Calculated properties

Ta2O5 (space group P-1), on the lattice of V2O5 | GW (G₀W₀@HSE06) | calculated band gap: 5.53 eV; vs experiment: unstrained Ta2O5 (phase not stated): band gap 3.85 eV (crystalline)
ZnHgGe2P3As (space group P1) | DFT-HSE06 | calculated smallest direct gap: 1.371 eV
HgS (space group R3m), on the lattice of CdS | DFT-r2SCAN | mean distance to the nearest neighbour: 2.546 Å | mean distance from the Hg site to its 4 nearest neighbours: 2.548 Å
Na2TaBr6 (space group Fm-3m) | DFT-PBEsol | calculated band gap: 0.00 eV
RbAuF6 (space group R-3) | DFT-PBEsol | bulk modulus: 15 GPa
AgGeSeF (space group P4/nmm) | TM (remark: doubtful: the cell isn't fully relaxed) | hole mass (harmonic mean over directions): 0.326 m_e
V2Ru (space group P-3m1) | rVV10 | density of states within about 0.2 eV of the Fermi level: 0.597 states/eV per atom
CaFe2Si2 (space group I4/mmm), -3% uniaxial strain along [001], other dimensions held | DFT-HSE06 (remark: doubtful) | energy relative to the unstrained cell: 7.297 meV/atom | uniaxial stress, positive in tension: -5.369 GPa